{"compound": "AgMg₆GaS₈", "space_group": "Cm, #8", "method": "derived from HSE06, and from the study of doping limits (r2SCAN, against HSE06's band edges)", "doping-limit window width [eV]": 0.90}
{"compound": "Li₃MgZnAl₇Sb₄Te₈", "space_group": "P1, #1", "method": "derived from HSE06, and from the study of doping limits (r2SCAN+rVV10, against HSE06's band edges)", "doping-limit window width [eV]": 0.62}
{"compound": "Zn4PSe2I", "space_group": "I-42m", "method": "derived from HSE06, and from the study of doping limits (r2SCAN, against HSE06's band edges)", "doping-limit window width [eV]": 0.55}
{"compound": "Ca₃Si₂Te₆", "space_group": "P3̄1c, #163", "method": "derived from HSE06, and from the study of doping limits (r2SCAN, against HSE06's band edges)", "doping-limit window width [eV]": 1.01}
{"compound": "Cu₃Mg₂In₃Si₄S₁₆", "space_group": "P4̄, #81", "method": "derived from HSE06, and from the study of doping limits (r2SCAN, against HSE06's band edges)", "doping-limit window width [eV]": 0.94}
{"compound": "K₂Hg₃S₄", "space_group": "Pbcn, #60", "method": "derived from HSE06, and from the study of doping limits (r2SCAN+rVV10, against HSE06's band edges)", "doping-limit window width [eV]": 1.76}
{"compound": "Cu₃Ga₄PS₆", "space_group": "R3, #146", "method": "derived from HSE06, and from the study of doping limits (r2SCAN, against HSE06's band edges)", "doping-limit window width [eV]": 1.40}
{"compound": "CdInBr₃", "space_group": "Pnma, #62", "method": "derived from HSE06, and from the study of doping limits (r2SCAN+rVV10, against HSE06's band edges)", "doping-limit window width [eV]": 0.80}